GW (G0W0@r2SCAN) gives ZnI2 in No. 122 (start: r²SCAN) a calculated VBM–CBM gap of 4.8 eV. As measured, ZnI2 (I41/acd) has a band gap of 4.75 eV.

HSE predicts that SbCN3 in R-3c has a calculated VBM–CBM gap of 2.2 eV.

HSE gives TlSCN in No. 57 a calculated VBM–CBM gap of 2.7 eV.

HSE predicts that PON in No. 33 has a calculated VBM–CBM gap of 6.9 eV.